PtCu8Ba7Si16O48 (space group P1)
functional: HSE
D_calc: 4.29 g/cm3
ΔE vs. competing phases: 23 meV/atom

HfAl2O5 (space group Cmcm)
functional: r²SCAN
bulk modulus K: 178 GPa

NbBiK2O6 (space group Pmc21)
functional: r²SCAN
D_calc: 5.76 g/cm3
ΔE vs. competing phases: 35 meV/atom
cohesive energy of the solid: 4.75 eV atom⁻¹

Nb5In4CuO20 (space group P2/c)
functional: r²SCAN
elastic shear modulus: 68 GPa
Young's modulus E: 181 GPa

Cd7P2O4S6F4 (space group P-4)
functional: HSE
calculated min. direct gap: 2.43 eV

NiBa2Ge2 (space group Pbcm)
functional: r²SCAN
ΔHf: -0.55 eV atom⁻¹

double perovskite NbGaCa2O6(1 0 0) slab
functional: r²SCAN
surface energy per unit area: 1.33 J m⁻²

C4S6 (space group P21/c), B_C
functional: r2SCAN+rVV10, against HSE06's band edges
ionization energy of the deepest defect level, measured from the nearer band edge: 0.84 eV
EA − EV of the dopant: 0.84 eV